Calculated properties

Compound & Case & Theory & Remark & Soft-mode frequency along a [cm-1] & Soft-mode frequency along b [cm-1] & Soft-mode frequency along c [cm-1] & Soft-mode share of the ionic permittivity along a & Soft-mode share of the ionic permittivity along b & Soft-mode share of the ionic permittivity along c \\
\hline
perovskite SrHfO3 & (111) film at +2% biaxial strain, space group P21/c, pseudocubic axes a ≤ b ≤ c & PBEsol & the same calculation in r2SCAN+rVV10 missed its lab check; r2SCAN+rVV10 missed a lab check of how strain shifts anatase's soft mode & 120 & 120 & 111 & 0.11 & 0.11 & 0.27 \\
Ruddlesden-Popper Sr3Ti2O7 with 2 K for Sr and 2 Ta for Ti in 2 formula units & lowest arrangement found, stress-free, space group C2, the ideal Ruddlesden-Popper cell's axes a ≤ b & r2SCAN+rVV10 & this method missed its lab check & 124 & 96 & 402 & 0.10 & 0.14 & 0.33 \\
rutile-structured TiO$_2$ with Bi-for-Ti and F-for-O substitutions (1 and 1, respectively, per 8-f.u. supercell) & lowest-energy config. found, stress = 0, SG Cm, ideal rutile axes, a ≤ b & LDA & the same calculation in r2SCAN+rVV10 missed its lab check; undoped rutile TiO2 comes out much too soft & 213 & 213 & 188 & 0.43 & 0.43 & 0.21 \\
rutile TiO2 with 1 Pb for Ti and 1 O vacancy in 16 formula units & lowest arrangement found, stress-free, space group Cm, the ideal rutile cell's axes a ≤ b & r2SCAN+rVV10 & this method missed its lab check; the rutile cell is partly reconstructed; the rutile cell can't hold a distortion that may lower it; the cell is polar, so this may be a frozen ferroelectric's response; undoped rutile TiO2 comes out much too soft & 163 & 163 & 60 & 0.35 & 0.35 & 0.48 \\